First-principles data

tetragonal Co8Fe2WNb in P-4m2, no. 115 (2 + 2 superlattice) was studied in DFT-PBEsol, where its volume per atom equals 11.4 Å3/atom.
Experimentally, AlCo2Fe (Fm-3m) has a saturation moment per atom of 1.38 μB (at 4.2 or 5 K). Within TASK, full-Heusler AlCo2Fe is found to have a net spin moment of 1.28 μB per atom.